Simulation summary

When the gas-phase dissociative electron attachment e⁻ + HfCpMe3 → HfMe3⁻ + Cp is calculated with PBE0-D3(BJ)//ωB97X-D3(BJ) (remark: not checked against measurements), the thermochemical threshold energy at 0 K is 4.19 eV.
We ran ωB97M-V//ωB97X-D3(BJ) on ion-pair production in the gas phase (e + PtCl2(CO)2 → PtCl(CO)2⁺ + Cl⁻ + e) (remark: not checked against measurements) and found that its thermochemical threshold energy at 0 K is 8.16 eV.
We ran r²SCAN-D4//ωB97X-D3(BJ) on the gas-phase ion-pair formation e⁻ + Al(MeCp)Me2 → Al(MeCp)Me⁺ + CH3⁻ + e⁻ (remark: not checked against measurements) and found that its thermochemical threshold energy at 0 K is 8.17 eV.
When the gas-phase dissociative ionization e⁻ + CH2Br2 → CHBr2 + H⁺ + 2 e⁻ is calculated with CCSD(T)//ωB97X-D3(BJ), the thermochemical threshold energy at 0 K is 17.72 eV.